Simulation summary

* bare Ru(0001) slab, reaction [C5H14NSi]* + Ru(acac)3 → acac* + [C5H14NSi]Ru(acac)2* (Ru(acac)3 = tris(acetylacetonato)ruthenium) at a full inhibitor layer of (dimethylamino)trimethylsilane (bound by SiMe3(NMe2) → SiC5H14N* + ½ H2; 1.9 per nm²), simulation cell cross-section 1.57 nm²: optB88-vdW//r²SCAN+rVV10 (remark: not checked against measurements; from a constrained structure, not a true saddle) ETS − E(separated reactants) 2.66 eV, activation energy from the adsorbed state 3.87 eV